{"formula": "TaRuGe(11-20) surface", "sg": "P-6m2", "case": "10.6 Å thick film", "xc": "r²SCAN+rVV10", "average DOS within approximately ±0.2 eV of the Fermi level [states/eV per atom]": 0.777}
{"formula": "CsNbP2O8", "sg": "C2/m", "case": "N substituting for O (site 1 of 3), 1 in 24", "xc": "HSE", "calculated highest occupied to lowest unoccupied eigenvalue gap [eV]": 2.084, "net spin magnetisation per cell [μ_B]": 1, "highest spin moment of any atom [μ_B]": 0.518}
{"formula": "Co2AsTe2", "sg": "P63/mmc", "case": "freestanding sheet, 1 monolayer", "xc": "r²SCAN+rVV10", "WF [eV]": 4.76}
{"formula": "VW2CN2", "sg": "P-6m2", "case": "Zr substitutional on W, 1/8 substitution", "xc": "r²SCAN", "substitution energy [eV]": -1.59}
{"formula": "AgInSe2", "sg": "R-3m", "case": "Al substituting for In, 1 in 7", "experiment": "undoped AgInSe2 (I-42d): band gap 1.18 eV", "xc": "HSE", "calculated maximum gap around the Fermi energy [eV]": 0.361, "calculated highest occupied to lowest unoccupied eigenvalue gap [eV]": 0.361}
{"formula": "YPt5Al2(100) surface", "sg": "I4/mmm", "case": "10.2 Å thick film", "xc": "MACE-MPA-0 (machine-learned potential)", "surface energy [J/m2]": 1.48}
{"formula": "Sc2Se3(010) surface", "sg": "P21/m", "case": "5.7 Å thick film", "xc": "r²SCAN+D3(BJ)-ATM", "ionization potential [eV]": 5.59}
{"formula": "Sr3CaZn2", "sg": "P4mm", "xc": "MACE-MPA-0 (machine-learned potential)", "C44 [GPa]": 13.75, "Hill-averaged Poisson ratio": 0.234, "longitudinal wave speed c_L in a polycrystal [km s⁻¹]": 3.458, "polycrystalline shear wave velocity [km s⁻¹]": 2.039, "Debye temperature from elastic constants [K]": 204.0}
{"formula": "MoCuAl4", "sg": "P4/mmm", "case": "(101) surface, 6.7 Å film", "xc": "GGA-PBEsol", "remark": "doubtful: the cells may differ in a second way, such as a distortion that only some of them made, so their differences needn't come from the stated change", "surface energy [J/m2]": 1.08}
{"formula": "Lu2TlF7(100) surface", "sg": "Cmmm", "case": "3.4 Å thick film", "xc": "HSE", "calculated minimum vertical band gap [eV]": 6.843}
{"formula": "CaRu6P4", "sg": "P-6m2", "case": "neutral Ru vacancy (11-fold site), 33-atom simulation cell, with respect to the elemental phases", "xc": "PET-MAD-S 1.6 (machine-learned potential)", "E_f [eV]": 1.21}
{"formula": "Ga2Al2P3Sb", "sg": "Pm", "case": "Zn substitutional on Ga (next to 3 P and 1 Sb), 1/8 substitution", "xc": "r²SCAN", "cell length a [Å]": 5.691, "b-axis length [Å]": 3.914, "lattice parameter c [Å]": 7.976, "average nearest-neighbor distance at the 4-coordinate dopant site [Å]": 2.424, "relative change in volume per atom [%]": -0.387}